O5SiV2 [Fddd], temperature: 600 by HSE06 (remark: without scattering by spins) => phonon thermal conductivity in the direction of highest conductivity at 600 K from HSE06 Boltzmann transport calculations 9.32 W/m·K, average isotopically pure lattice thermal conductivity at 600 K (BTE, HSE06) 7.62 W/m·K, lattice thermal conductivity along the a axis at 600 K from the Boltzmann transport equation with HSE06 9.32 W/m·K, HSE06 phonon thermal conductivity in the b direction at 600 K from Boltzmann transport theory 9.19 W/m·K, lattice part of the thermal conductivity parallel to c at 600 K (Boltzmann transport theory, HSE06 hybrid DFT) 4.33 W/m·K